{"formula": "monoclinic HfO2", "sg": "No. 14", "case": "substitutional iron on the hafnium site, net spin 5 μB at charge -1 and 4 μB at charge -2", "xc": "DD-r2SCAN", "remark": "such values missed their lab check", "vertical transition energy for radiative electron capture, initial charge state -1 [eV]": 1.48, "optical ionization energy (vertical) for electron detrapping from charge -2 [eV]": 3.45}
{"formula": "diamond cubic Si", "sg": "Fd-3m", "case": "Se on Si's site, net spin 1 μB at charge +1 and 0 μB at charge 0", "xc": "HSE06", "remark": "such energies were too low in their lab check", "vertical transition energy for radiative electron capture, initial charge state +1 [eV]": 0.22, "optical ionization energy (vertical) for electron detrapping from charge 0 [eV]": 0.26, "Eem for hole capture at q = 0 (vertical, if radiative) [eV]": 0.88, "vertical photoionization energy for hole emission from charge state +1 [eV]": 0.92}